Computed values

According to HSE03, LiCoNbO4 in P4322 has a maximum spin magnetic moment on a single atom of 2.590 Bohr magnetons.